## monoclinic HfO2, Ca_Hf-Nb_Hf, charge -2, spin 1/2, about C1 symmetry, nucleus: Hf with 7 O at 2.04 to 2.24 Å, 3.59 Å from the atom with the most spin
PBEsol on HSE06 geometries results
remark: hardly checked against measurements for such a metal; the isotropic part lacks core polarization
¹⁷⁷Hf isotropic hyperfine parameter a_iso: 5.00 MHz
axial part (A∥ − A_iso)/2 of the ¹⁷⁷Hf hyperfine tensor: 0.23 MHz

## HfZrO4 in Pc, Al on Hf's site next to Sc on Hf's site, polar orthorhombic phase, Hf and Zr in alternate (001) planes, charge -1, spin 1/2, about C1 symmetry, nucleus: Hf with 7 O at 2.05 to 2.25 Å, 3.65 Å from the atom with the most spin
r²SCAN on HSE06 geometries results
remark: this charge is never the stable one; the isotropic part lacks core polarization
¹⁷⁷Hf isotropic hyperfine parameter a_iso: -8.04 MHz
axial part (A∥ − A_iso)/2 of the ¹⁷⁷Hf hyperfine tensor: 0.24 MHz